{"compound": "Cs2CaMn2Te4", "space_group": "C2/m", "system": "+2.4% biaxial strain in the (010) plane", "method": "r2SCAN meta-GGA", "calculated lowest direct bandgap [eV]": 2.083}
{"compound": "La4PTe3", "space_group": "No. 65", "method": "PET-MAD-S 1.6 (machine-learned potential)", "formation energy per atom [eV atom⁻¹]": -1.88}
{"compound": "Sn2Pb2GeSTe4", "space_group": "Imm2", "system": "+1% biaxial strain in the (001) plane, other dimensions held", "method": "GLLB-SC", "calculated band gap E_g [eV]": 1.12}
{"compound": "ordered AgGe0.5Si0.5Te2", "space_group": "No. 39", "method": "HSE06 hybrid DFT", "calculated band gap E_g [eV]": 0.76}
{"compound": "ordered Hg0.75Zn0.25S0.5Se0.5", "space_group": "No. 35", "method": "MS2", "threshold energy for strong absorption (10 per micrometer) [eV]": 1.857, "R(589 nm) [%]": 29.58, "real refractive index (589 nm)": 3.235, "extinction coefficient κ (λ = 589 nm)": 0.663, "real refractive index (193 nm)": 2.062, "extinction coefficient κ (λ = 193 nm)": 1.443}
{"compound": "Ti3Co3Al2", "space_group": "No. 155", "system": "lattice parameters set to Mo3Co3Al2 values", "method": "DFT-LDA", "D(E) averaged from about 0.2 eV below to about 0.2 eV above E_F [states/eV per atom]": 0.965}
{"compound": "Ti3C2Si", "space_group": "No. 194", "system": "ε_biax = +2% in the (10-10) plane", "method": "r2SCAN meta-GGA", "D(E) averaged from about 0.4 eV below to about 0.4 eV above E_F [states/eV per atom]": 0.314, "strain energy E_s [meV atom⁻¹]": 12.50, "direction-averaged in-plane stress σ_ip (positive for tension) [GPa]": 8.007}
{"compound": "NbIr2Co", "space_group": "No. 38", "method": "r2SCAN meta-GGA", "ρ [g/cm^3]": 15.95, "mean nearest-neighbour (NN) spacing [angstrom]": 2.648, "lattice constant a [angstrom]": 4.347, "cell parameter along the b axis [angstrom]": 5.463, "cell parameter along the c axis [angstrom]": 9.406, "Nb-site bond length averaged over the 12 nearest neighbours [angstrom]": 2.715}